First-principles data

| compound | space group | system | method | remark | result |
|---|---|---|---|---|---|
| Mo2Ag3CuTe8 | F222 | biaxially strained by +2% in the (010) plane | r2SCAN+rVV10 | - | total energy per atom referenced to zero strain 4.610 meV per atom; mean biaxial stress (tension positive) 1.195 GPa |
| Sn2Ba4As5 | P2/m | - | PET-OMat-S (machine-learned potential) | without LO-TO splitting | maximum zone-center phonon frequency (no LO-TO splitting) 181 cm^-1 |
| MnP-type vanadium monosulfide | - | biaxially strained by -1.6% in the (010) plane | MGGAC | - | density of states within about 0.2 eV of the Fermi energy 0.839 states/eV per atom |
| Cr4V3 | R-3 | 2.5 GPa | PBEsol | - | theoretical energy gap 0.0 eV |
| Pt3Ni4Ge4 | P3m1 | +2.4% uniaxial strain along [0001] | MACE-MPA-0 (machine-learned potential) | - | total energy per atom referenced to zero strain 1.902 meV per atom; applied uniaxial stress (σ > 0 for tension) 1.741 GPa |
| NaNCO | R3m | - | PBEsol | without LO-TO splitting | maximum zone-center phonon frequency (no LO-TO splitting) 2268 cm^-1 |
| ScAs | P63/mmc | - | WC | - | density of states within about 0.2 eV of the Fermi energy 0.185 states/eV per atom; mean carrier speed at the Fermi energy 4.794 10⁵ m/s |
| SiC2N4 | Pn-3m | biaxially strained by +3% in the (001) plane | HSE06 | doubtful | electron effective mass m* 2.39 m₀ |
| CaMgO4 | R-3 | P-1 order with 50% unlike pairs | r2SCAN | - | hole effective mass m_h* harmonically averaged over directions 1.970 m₀; energy per atom referenced to the P21/c atomic arrangement 32.24 meV per atom |
| Zr2PtRu3Si4 | P-4m2 | - | PBEsol | - | atomic volume 15 Å^3/atom |
| Ni5Fe3 | R-3m | 7.5 GPa | PBEsol+DMFT | - | largest persistent d-electron local moment in the paramagnet 1.899 μ_B; instantaneous d-shell moment (maximum over sites) 2.415 μ_B |
| Ga2InSb3As6 | P3m1 | - | PBEsol | - | density of states within about 0.4 eV of the Fermi energy 0.332 states/eV per atom |
| Cd2Zn2SSeTe2 | Amm2 | -2.4% (001) biaxial strain, out-of-plane dimension fixed | PBEsol | - | avg. NN distance r_NN 2.467 Å; smallest first-neighbour distance of sulfur 2.371 Å; largest S–ligand distance in the first coordination shell 2.510 Å |
| AuCu3-type Al3Pu | - | +4.5% (001) biaxial strain, out-of-plane dimension fixed | PBEsol | - | magnetic moment per atom 0.0 μB/atom |
| Ag2Au7 | P-31m | - | PBEsol | - | formation enthalpy 0.0 eV per atom |
| Ir5Ni7 | P3m1 | - | HSE06 | - | density of states within about 0.4 eV of the Fermi energy 0.399 states/eV per atom; near-E_F spin polarization -0.84 %; max. atomic spin moment m_s 1.235 μ_B |
| SrSbAsO6 | P-31m | - | TASK | doubtful | hole effective mass m_h* harmonically averaged over directions 4.881 m₀ |
| C12F8N4S2 | C2/m | - | SevenNet-l3i5 (machine-learned potential) | doubtful: it includes the strain energy of another functional's geometry | formation enthalpy -0.4 eV per atom |
| Ni3Mo | R-3m | - | HSE06 | - | density of states within about 0.2 eV of the Fermi energy 0.540 states/eV per atom; near-E_F spin polarization -17.49 %; max. atomic spin moment m_s 1.098 μ_B |
| V5W3Pd4 | I4mm | I4mm order with 33% unlike pairs | r2SCAN+SOC | - | density of states within about 0.4 eV of the Fermi energy 0.766 states/eV per atom |
| Au2CaSi2 | I4/mmm | - | PBEsol | - | formation enthalpy -0.5 eV per atom |
| Hf3C2Sb | P63/mmc | - | HSE12s | - | density of states within about 0.4 eV of the Fermi energy 0.288 states/eV per atom |
| Pb3AsO4F3 | P1 | - | PBEsol | - | theoretical energy gap 3.7 eV |
| CaSbO3 | R-3 | with the lattice vectors of CaBiO3 | r2SCAN+D3(BJ) | - | electron effective mass m* 0.47 m₀ |